Calculated properties

rMS-RPBEl run on Al2MnWO8 (Cmmm, No. 65) finished: largest spin moment on one atom = 2.717 μB
r2SCAN+rVV10+SOC run on MgCdZn3Te5 (Cm, No. 8) finished: hole mass (harmonic mean over directions) = 0.225 m_e
DFT-r2SCAN run on YGaAl6N8 (P-42m, No. 111), neutral Al-site vacancy (VAl) (site 1 of 3), 32 atoms per supercell, pure elements as reference (remark: doubtful: the cell, or its vacuum, may be too small for this result) finished: formation energy = 7.8 eV
DFT-HSE06 run on D88 Zr5Si3, Mn atom occupying a Si lattice site (MnSi), substitution level 1/12 finished: density of states within about 0.4 eV of the Fermi level = 0.398 states/eV per atom, spin polarisation near the Fermi level = -4.22 %, net spin moment of the cell = 4.523 μB, largest spin moment on one atom = 4.266 μB
HSEsol run on Ti3Co2Au3 (P-62m), (10-10) surface, 11.8 Å film finished: density of states within about 0.2 eV of the Fermi level = 0.557 states/eV per atom
DFT-HSE06 run on SrMg8Zn4 (C2/m, No. 12), neutral Mg-site vacancy (VMg) (12-fold site), 26-atom supercell finished: density of states within about 0.4 eV of the Fermi level = 0.347 states/eV per atom
r2SCAN+D3(BJ) run on Ti3TaW4 (Cmm2, No. 35), (100)-oriented surface, 7.9 Å thick film finished: work function = 3.8 eV
SOGGA11-X run on langasite-type Ca3Ga3Si2TaO14 finished: calculated widest gap near the Fermi level = 8.126 eV, calculated gap between filled and empty levels = 8.126 eV
DFT-r2SCAN run on NpNi2Si2 (I4/mmm, No. 139), Pb atom occupying a Si lattice site (PbSi), substitution level 1/16 (remark: doubtful: it includes the strain energy of another functional's geometry) finished: substitution energy = 1.0 eV
DFT (LDA) run on Ta2Co3Au2 (R-3m, No. 166), (0001)-oriented surface, 13.3 Å thick film finished: calculated band gap = 0.0 eV
r2SCAN+rVV10 run on CrSeBr (Pmmn, No. 59), atomically thin sheet, 1 ML finished: ionization energy = 6.3 eV
DFT-PBEsol run on Sc6NiZn5 (Cmmm) (remark: without LO-TO splitting) finished: highest zone-center phonon frequency = 253 cm-1
optB88-vdW run on NbPtGe (Pnma) finished: density of states within about 0.4 eV of the Fermi level = 0.613 states/eV per atom
DFT-PBEsol run on TaIr4Al5 (P4/mmm, No. 123) finished: volume = 14 Å³/atom
r2SCAN+rVV10 run on Ge2BiSb3Te8 (Pm) finished: mean distance from Bi to its 6 nearest neighbours = 3.141 Å, mean distance from Sb to its 6 nearest neighbours = 3.094 Å
BLYP run on KReBr6 (R-3), Ru substituting for Re, 1 in 4 (remark: doubtful) finished: density of states within about 0.4 eV of the Fermi level = 0.571 states/eV per atom, net spin moment of the cell = 7.904 μB, largest spin moment on one atom = 1.511 μB
HSE12s run on La2Ni3Pd2Au2 (Fmm2, No. 42) finished: calculated band gap = 0.0 eV
TM run on GaTaO4 (Pna21, No. 33), (010)-oriented surface, 9.3 Å thick film finished: electron affinity = 4.6 eV
rev-vdW-DF2 run on Ga2SbS4 (I4/m, No. 87), (100)-oriented surface, 10.8 Å thick film finished: density of states within about 0.2 eV of the Fermi level = 0.656 states/eV per atom
r2SCAN+rVV10 run on CoZnSnO4 (Imma, No. 74), neutral Co-site vacancy (VCo), 28-atom supercell finished: net spin moment of the cell = 11 μB, largest spin moment on one atom = 3.054 μB
DFT-r2SCAN run on YIrAsO (P4/nmm, No. 129), Sn atom occupying an Ir lattice site (SnIr), substitution level 1/8 (remark: doubtful: the result may have an error that comes from the set-up or the analysis) finished: mean distance from the doped site to its 4 nearest neighbours = 2.786 Å
r2SCAN+D3(BJ) run on PtS2Cl2 (C2/m), sheet, 2 layers finished: cleavage energy = 0.3 J/m2
DFT-PBEsol run on SnSiGe2 (C222, No. 21), neutral Sn-site vacancy (VSn) (site 2 of 2), 24 atoms per supercell, pure elements as reference (remark: doubtful: it relaxed to a cell whose proportions differ from the given one's by over 8%) finished: formation energy = 2.4 eV
DFT-r2SCAN run on PdAl (P213, No. 198), Zr atom occupying a Pd lattice site (ZrPd), substitution level 1/16 finished: lattice constant a = 4.911 Å, mean distance from the doped site to its 13 nearest neighbours = 2.884 Å, change in volume per atom = 2.843 %